* Ni2AgSn in Ama2: DFT (PBEsol) wavenumber of the lowest-lying optical phonon at the Brillouin zone centre (negative if imaginary) 47.05 1/cm
* CSe2 in P42/mnm, at 4 GPa: DFT-LDA wavenumber of the lowest-lying optical phonon at the Brillouin zone centre (negative if imaginary) 41.53 1/cm
* In2YAl2N5 in #119: PET-OMAD-S (machine-learned potential) wavenumber of the lowest-lying optical phonon at the Brillouin zone centre (negative if imaginary) 71.47 1/cm
* VCrCo6 in #187: PET-OMat-S (machine-learned potential) wavenumber of the lowest-lying optical phonon at the Brillouin zone centre (negative if imaginary) 145.7 1/cm
* Ta7Ru in Im-3m: HSE12s wavenumber of the lowest-lying optical phonon at the Brillouin zone centre (negative if imaginary) 74.72 1/cm
* Ba2MgCdAs4 in #119: PET-MAD-S 1.6 (machine-learned potential) wavenumber of the lowest-lying optical phonon at the Brillouin zone centre (negative if imaginary) -227.0 1/cm
* VFeCoNi in #47: SevenNet-l3i5 (machine-learned potential) wavenumber of the lowest-lying optical phonon at the Brillouin zone centre (negative if imaginary) 33.91 1/cm
* Hf2Mn3Ru in R-3m: PET-OMat-S (machine-learned potential) wavenumber of the lowest-lying optical phonon at the Brillouin zone centre (negative if imaginary) 107.8 1/cm
* AsCl3 in #148: r²SCAN+D3(BJ) wavenumber of the lowest-lying optical phonon at the Brillouin zone centre (negative if imaginary) 38.68 1/cm
* Lu2CrAlO6 in P4/mmm: CHGNet 0.3.0 (machine-learned potential) (remark: not the ground state) wavenumber of the lowest-lying optical phonon at the Brillouin zone centre (negative if imaginary) -357.5 1/cm
* Sr2IrGe in #160: DFT (PBEsol) wavenumber of the lowest-lying optical phonon at the Brillouin zone centre (negative if imaginary) 77.57 1/cm
* Cs2TiCl2Br4 in I4/mmm: SevenNet-0 (machine-learned potential) wavenumber of the lowest-lying optical phonon at the Brillouin zone centre (negative if imaginary) 14.90 1/cm
* Ba4NiP in P2/m: PET-OMat-S (machine-learned potential) wavenumber of the lowest-lying optical phonon at the Brillouin zone centre (negative if imaginary) 44.80 1/cm
* Nb3W2Mo4 in P-3m1: MACE-MPA-0 (machine-learned potential) wavenumber of the lowest-lying optical phonon at the Brillouin zone centre (negative if imaginary) 116.3 1/cm
* SrPdPb3 in I4mm: PET-OMat-S (machine-learned potential) wavenumber of the lowest-lying optical phonon at the Brillouin zone centre (negative if imaginary) 34.17 1/cm
* C4H11NO2Te in Pmn21, at 1.5 GPa: r²SCAN+D3(BJ) wavenumber of the lowest-lying optical phonon at the Brillouin zone centre (negative if imaginary) 59.60 1/cm